HSE06 run on 2H-MoSe2, Zn_Mo defect, Δμi = 0 for all elements, relative to the elemental phases (remark: a hybrid suits this metal reservoir poorly; not checked against measurements) finished: formation energy with Fermi level in mid gap = 4.18 eV, most stable charge with Fermi level in mid gap = -1 e, formation energy with Fermi level at valence band top (charge 0) = 4.78 eV, formation energy with Fermi level at valence band top (charge -1) = 4.89 eV, formation energy with Fermi level at valence band top (charge -2) = 5.99 eV
r²SCAN with HSE06 band edges run on zircon-type ZrSiO4, Zn_Zr defect, Δμi = 0 for all elements, relative to the elemental phases (remark: not checked against measurements) finished: formation energy with Fermi level in mid gap = 8.14 eV, most stable charge with Fermi level in mid gap = -2 e
HSE06 run on C (Fd-3m), interstitial Ti, with the pure elements as reservoirs (remark: a lower state may be missing; not converged with the cell's size; a hybrid suits this metal reservoir poorly; not checked against measurements) finished: formation energy with Fermi level in mid gap = 16.97 eV, most stable charge with Fermi level in mid gap = 0.00 e, formation energy with Fermi level at valence band top (charge +1) = 15.90 eV, formation energy with Fermi level at valence band top (charge 0) = 16.97 eV, formation energy with Fermi level at valence band top (charge -1) = 20.96 eV
r²SCAN+rVV10 with HSE06 band edges run on alpha-SnO (P4/nmm), C on O's site, with the pure elements as reservoirs (remark: an unsure finite-size correction; not checked against measurements) finished: formation energy with Fermi level in mid gap = 6.32 eV, most stable charge with Fermi level in mid gap = -1 e
r²SCAN with HSE06 band edges run on rutile (TiO2), Si_Ti defect, Δμi = 0 for all elements, relative to the elemental phases (remark: not checked against measurements) finished: formation energy with Fermi level in mid gap = 1.95 eV, most stable charge with Fermi level in mid gap = 0.00 e
r²SCAN with HSE06 band edges run on ordered Hf0.5Zr0.5O2 (P-1), W_Zr defect, chemically ordered alloy, elemental reservoirs (Δμi = 0 for all species) (remark: not checked against measurements) finished: formation energy with Fermi level in mid gap = 4.95 eV, most stable charge with Fermi level in mid gap = 2 e
HSE06 run on cubic TiSrO3, F_O defect, Δμi = 0 for all elements, relative to the elemental phases (remark: not checked against measurements) finished: formation energy with Fermi level in mid gap = -2.17 eV, most stable charge with Fermi level in mid gap = 1 e, formation energy with Fermi level at valence band top (charge +1) = -3.83 eV
rev-vdW-DF2 with HSE06 band edges run on B-Nb2O5, Ga_Nb defect, Δμi = 0 for all elements, relative to the elemental phases (remark: not checked against measurements) finished: formation energy with Fermi level in mid gap = 5.54 eV, most stable charge with Fermi level in mid gap = -2 e